Simulation summary

Compound; System; Method; Remark; Initial-state Ga 1s binding-energy shift (relative to its element's mean in the defect-free film) [eV]; Initial-state Ga 1s binding-energy shift (relative to the same atom without the defect) [eV]
amorphous phase of In-Ga-Zn-O with 1:3:2 cation stoichiometry; "Ga atom (bonded to 4 O; 3.66 Å from the defect) at an O vacancy holding two H (charge +2; as one H on metal and a hydroxyl; the missing O was bonded to 2 Ga and 1 Zn; nearest metals Ga at 1.9 Å, Ga at 2.0 Å, Zn at 2.9 Å, Ga at 3.3 Å and Ga at 3.3 Å)"; r2SCAN; "not checked against measurements; a learned potential made the glass; without the cell's charged background, about 0.2 eV higher per unit of positive charge; with the core hole its sign may differ"; 0.39; 0.16
amorphous InGaZnO4 (cooled at 270 K/ps); "Ga atom (bonded to 4 O; 1.70 Å from the defect) at an O vacancy (charge +2; the missing O was bonded to 1 In, 1 Ga and 1 Zn; nearest metals Ga at 1.7 Å, Zn at 2.4 Å, In at 2.9 Å, Zn at 3.1 Å and In at 3.6 Å)"; r2SCAN; "not checked against measurements; a learned potential made the glass; the structure isn't a minimum in HSE06; without the cell's charged background, about 0.2 eV higher per unit of positive charge; with the core hole its sign may differ"; 0.63; 0.36
Ga2O3 in the amorphous state; "Ga atom (bonded to 4 O; 3.73 Å from the defect) at an O vacancy holding two H (charge 0; as two H on metals; the missing O was bonded to 3 Ga; nearest metals Ga at 1.8 Å, Ga at 1.8 Å, Ga at 2.5 Å, Ga at 3.1 Å and Ga at 3.5 Å)"; r2SCAN; "not checked against measurements; a learned potential made the glass; with the core hole its sign may differ"; 0.22; 0.04
amorphous phase of In-Ga-Zn-O with 2:1:1 cation stoichiometry; "Ga atom (bonded to 4 O; 3.54 Å from the defect) at an O vacancy holding one H (charge -1; as H on metal; the missing O was bonded to 3 In and 1 Zn; nearest metals Ga at 1.6 Å, In at 1.7 Å, In at 2.4 Å, Zn at 3.0 Å and In at 3.6 Å)"; r2SCAN; "not checked against measurements; a learned potential made the glass; metals trap two of the electrons, and in HSE06 such forms are almost never as stable as charge +1; without the cell's charged background, about 0.2 eV higher per unit of positive charge; with the core hole its sign may differ"; -0.40; 0.00